Simulation summary

According to DFT-r2SCAN, interstitial Ag in B-Nb2O5 (C2/c) (remark: this charge state isn't settled) has a distance from the Ag atom to its nearest neighbour, O (charge +3) of 1.98 Å. According to DFT-HSE06, Ag at an interstitial site in ordered Hf0.5Zr0.5O2 (No. 4) (an ordered alloy) (remark: the guest may have taken a host atom's site; this charge state isn't settled) has a distance from the Ag atom to its nearest neighbour, O (charge -3) of 2.33 Å. At the DFT-HSE06 level, Ag substituting for Hf in HfSiO4 (No. 141) shows a distance from the Ag atom to its nearest neighbour, O (charge +1) of 2.02 Å, a displacement of the Ag atom from the lattice site (charge +1) of 0.40 Å, a distance from the Ag atom to its nearest neighbour, O (charge 0) of 2.00 Å, a displacement of the Ag atom from the lattice site (charge 0) of 0.33 Å, a distance from the Ag atom to its nearest neighbour, O (charge -1) of 2.11 Å and a displacement of the Ag atom from the lattice site (charge -1) of 0.31 Å. At the DD-RSH-CAM level, Ag on Ge's site in α-quartz GeO2 (P3121) shows a distance from the Ag atom to its nearest neighbour, O (charge +4) of 2.08 Å, a displacement of the Ag atom from the lattice site (charge +4) of 1.98 Å, a distance from the Ag atom to its nearest neighbour, O (charge +3) of 2.19 Å, a displacement of the Ag atom from the lattice site (charge +3) of 1.89 Å, a distance from the Ag atom to its nearest neighbour, O (charge +2) of 1.96 Å and a displacement of the Ag atom from the lattice site (charge +2) of 1.73 Å. At the DFT-r2SCAN level, Ag on Hf's site in monoclinic HfO2 (P21/c) shows a distance from the Ag atom to its nearest neighbour, O (charge +1) of 1.98 Å and a displacement of the Ag atom from the lattice site (charge +1) of 0.63 Å.